First-principles data

| crystal | space group | method | result |
|---|---|---|---|
| francium neptunium oxide FrNp3O9 | #2 | r2SCAN+U | mean atoms-in-molecules (AIM) basin volume for Fr 40.9 Å³; mean atoms-in-molecules (AIM) basin volume for Np 14.7 Å³; mean atoms-in-molecules (AIM) basin volume for O 16.3 Å³ |
| C5H8O5 | #5 | r2SCAN+rVV10 | mean atoms-in-molecules (AIM) basin volume for C 6.7 Å³; mean atoms-in-molecules (AIM) basin volume for H 4.9 Å³; mean atoms-in-molecules (AIM) basin volume for O 16.3 Å³ |
| LaAu5Zn | I-4m2 | r2SCAN meta-GGA | mean atoms-in-molecules (AIM) basin volume for La 20.2 Å³; mean atoms-in-molecules (AIM) basin volume for Au 20.8 Å³; mean atoms-in-molecules (AIM) basin volume for Zn 12.8 Å³ |
| Ti2FeNiSb2 | R3m | r2SCAN meta-GGA | mean atoms-in-molecules (AIM) basin volume for Ti 11.0 Å³; mean atoms-in-molecules (AIM) basin volume for Fe 15.2 Å³; mean atoms-in-molecules (AIM) basin volume for Ni 15.8 Å³; mean atoms-in-molecules (AIM) basin volume for Sb 24.5 Å³ |
| rubidium thorium oxide Rb4ThO4 | #12 | r2SCAN meta-GGA | mean atoms-in-molecules (AIM) basin volume for Rb 28.0 Å³; mean atoms-in-molecules (AIM) basin volume for Th 19.3 Å³; mean atoms-in-molecules (AIM) basin volume for O 17.8 Å³ |
| intermetallic BaAgCd2 | #63 | r2SCAN meta-GGA | mean atoms-in-molecules (AIM) basin volume for Ba 28.6 Å³; mean atoms-in-molecules (AIM) basin volume for Ag 25.0 Å³; mean atoms-in-molecules (AIM) basin volume for Cd 28.3 Å³ |
| Ag3MnF8 | R-3 | r2SCAN+U | mean atoms-in-molecules (AIM) basin volume for Ag 17.4 Å³; mean atoms-in-molecules (AIM) basin volume for Mn 6.3 Å³; mean atoms-in-molecules (AIM) basin volume for F 12.9 Å³ |
| lithium phosphide Li3P11 | #8 | r2SCAN meta-GGA | mean atoms-in-molecules (AIM) basin volume for Li 4.0 Å³; mean atoms-in-molecules (AIM) basin volume for P 25.2 Å³ |
| barium molybdenum cobalt phosphide BaMoCoP2 | #119 | r2SCAN meta-GGA | mean atoms-in-molecules (AIM) basin volume for Ba 25.8 Å³; mean atoms-in-molecules (AIM) basin volume for Mo 15.6 Å³; mean atoms-in-molecules (AIM) basin volume for Co 12.9 Å³; mean atoms-in-molecules (AIM) basin volume for P 22.5 Å³ |
| Zr5Ru | C2/m | r2SCAN meta-GGA | mean atoms-in-molecules (AIM) basin volume for Zr 20.4 Å³; mean atoms-in-molecules (AIM) basin volume for Ru 25.5 Å³ |
| cerium silicide CeSi | #62 | r2SCAN meta-GGA | mean atoms-in-molecules (AIM) basin volume for Ce 24.0 Å³; mean atoms-in-molecules (AIM) basin volume for Si 24.9 Å³ |
| nickel gallium germanide Ni8GaGe2 | #12 | r2SCAN meta-GGA | mean atoms-in-molecules (AIM) basin volume for Ni 11.0 Å³; mean atoms-in-molecules (AIM) basin volume for Ga 11.6 Å³; mean atoms-in-molecules (AIM) basin volume for Ge 12.5 Å³ |
| HfTiFe2Rh2Al2 | #115 | r2SCAN meta-GGA | mean atoms-in-molecules (AIM) basin volume for Hf 12.0 Å³; mean atoms-in-molecules (AIM) basin volume for Ti 9.1 Å³; mean atoms-in-molecules (AIM) basin volume for Fe 15.5 Å³; mean atoms-in-molecules (AIM) basin volume for Rh 22.1 Å³; mean atoms-in-molecules (AIM) basin volume for Al 6.6 Å³ |
| intermetallic MnNi5Zn2 | #139 | r2SCAN meta-GGA | mean atoms-in-molecules (AIM) basin volume for Mn 10.2 Å³; mean atoms-in-molecules (AIM) basin volume for Ni 11.8 Å³; mean atoms-in-molecules (AIM) basin volume for Zn 11.1 Å³ |
| iron indium tin oxide FeIn2SnO6 | #1 | r2SCAN+U | mean atoms-in-molecules (AIM) basin volume for Fe 10.0 Å³; mean atoms-in-molecules (AIM) basin volume for In 12.0 Å³; mean atoms-in-molecules (AIM) basin volume for Sn 10.2 Å³; mean atoms-in-molecules (AIM) basin volume for O 13.0 Å³ |
| intermetallic FePd3 | #194 | r2SCAN meta-GGA | mean atoms-in-molecules (AIM) basin volume for Fe 10.7 Å³; mean atoms-in-molecules (AIM) basin volume for Pd 15.6 Å³ |